Simulation summary

Task: estimate the PBEsol result for the step along [011] on the (100) surface of Al (space group Fm-3m, #225) (unreconstructed, one layer high, from the vicinal (11 -1 1) surface with terraces 15.6 Å wide) (remark: such dipoles came out smaller than the few measured ones).
Answer: step dipole per period along the edge (positive values lower the work function) 0.069 D

Q: What does PBEsol give for the step along [1-10] on the (110) surface of MoSi2 (C11b structure, unreconstructed, one layer high, from the vicinal (2 2 -1) surface with terraces 15.6 Å wide, second lowest-energy edge termination in PBEsol at midway chemical potentials, whose least coordinated atom is Si with 5 neighbours, stoichiometric) (remark: such dipoles came out smaller than the few measured ones)?
A: The step dipole per period along the edge (positive values lower the work function) is -0.223 D.

Q: What does LDA on rescaled PBEsol geometries give for the step along [011] on the (100) surface of Ir (space group Fm-3m, #225) (unreconstructed, one layer high, from the vicinal (7 -1 1) surface with terraces 9.5 Å wide) (remark: such dipoles came out smaller than the few measured ones)?
A: The step dipole per period along the edge (positive values lower the work function) is 0.078 D.

Q: What does PBEsol give for the step along [1-11] on the (110) surface of Mo (space group Im-3m, #229) (unreconstructed, one layer high, from the vicinal (4 3 -1) surface with terraces 8.9 Å wide) (remark: such dipoles came out smaller than the few measured ones)?
A: The step dipole per period along the edge (positive values lower the work function) is 0.161 D.